{"formula": "Cd9Te7Se2", "sg": "No. 22", "xc": "r2SCAN+rVV10", "volume [Å³ per atom]": 33.1}
{"formula": "UTaO5", "sg": "Pbcm", "xc": "r2SCAN+U", "volume [Å³ per atom]": 14.1}
{"formula": "Sr6CuNi4O15", "sg": "C2", "xc": "DFT (r2SCAN)", "volume [Å³ per atom]": 12.4}
{"formula": "BiHf15Zr7Ge7O60", "sg": "Cm", "xc": "DFT (r2SCAN)", "volume [Å³ per atom]": 11.0}